crystal	symmetry	case	theory	remark	result	observed
BaSiP2	C2/c, No. 15	-	HSE06	-	calculated smallest direct band-gap energy Eg,dir 1.91 eV; calculated band gap with SOC 1.51 eV	-
CaBe2N2	I4/mcm	-	r²SCAN+rVV10	-	net spin moment 0.00 μB per atom	-
LaMnAl11	C2/m	(001) surface	r²SCAN	on the Al side of (001), with the saddle 0.05 eV below the gas	dissociative adsorption barrier of gas-phase NH3 (r2SCAN) 0.00 eV	-
BaMo3O10	P21/c, No. 14	-	r²SCAN	-	elastic shear modulus 31 GPa; E-modulus 77 GPa	-
Zr5N6	C2/m, No. 12	chlorine at an interstitial site	r²SCAN	with the framework broken	binding energy of a single interstitial Cl atom -2.05 eV	-
LiCuAl2Te4	I-4, No. 82	-	r²SCAN	-	mean atomic volume 28.5 Å³ per atom	-
Cd3BeTe4	P-43m, No. 215	-	HSE06	-	calculated Eg 2.09 eV	-
NdAu2Ge2	I4/mmm, No. 139	-	r²SCAN	-	E_form -0.58 eV atom⁻¹	-
TaN	P-62m	-	r²SCAN	-	net spin moment 0.00 μB per atom	-
Ta3W2	I4/mmm, No. 139	-	r²SCAN+rVV10	-	density ρ 17.89 g cm⁻³; E_hull (compound itself excluded from the hull) 4 meV/atom; E_coh 8.39 eV atom⁻¹; total density of states (TDOS) at EF 0.85 per eV per atom	-
WRh	Pmma	-	r²SCAN	-	bulk modulus B 313 GPa	-
Lu17Al6VO36	P1	(101) surface	r²SCAN	may be polar	E_surf 1.75 J/m^2	-
K6Si2O7 (011)	P21/c, No. 14	-	r²SCAN	-	E_surf 0.51 J/m^2	-
Mg4Ti5SiO16 (010)	Cm, No. 8	-	r²SCAN	-	E_surf 1.10 J/m^2	-
Ag2CuSnS4	I-42m, No. 121	-	r²SCAN+rVV10	-	mean atomic volume 21.7 Å³ per atom	-
Ba3In2O5F2	I4/mmm, No. 139	-	HSE06	-	calculated Eg 3.22 eV	-
Hf2B3 (010)	Cmcm, No. 63	-	r²SCAN	-	WF 3.97 eV	-
L12 MnZn3	Pm-3m, No. 221	-	r²SCAN	-	maximum magnetic moment on an individual atom 3.56 Bohr magnetons; μ0M 0.00 T; unsigned degree of spin polarisation at EF 0.00 %; energy of the lowest non-ferromagnetic order relative to the ferromagnetic state -39 meV per magnetic atom	MnZn3 (α): ordered moment 2.5 μB (for Mn, neutron diffraction)
Ba4As3 (100)	I-43d, No. 220	-	r²SCAN	-	WF 2.25 eV	-
InAlO2	R-3m, No. 166	-	PBEsol	-	elastic shear modulus 95 GPa; E-modulus 238 GPa	-
PbCdTe2	R-3m, No. 166	neutral tellurium vacancy, Te-rich	r²SCAN+rVV10	-	formation energy E_f 2.08 eV	-
CoNiSi4	R-3m	-	r²SCAN	-	mean atomic volume 12.6 Å³ per atom	-
LiNiSnO4	Imma, No. 74	-	r²SCANh	the magnetic order is undecided	net spin moment 0.14 μB per atom	-
KBiW2O8 (010)	C2/c, No. 15	-	r²SCAN	-	E_surf 0.51 J/m^2	-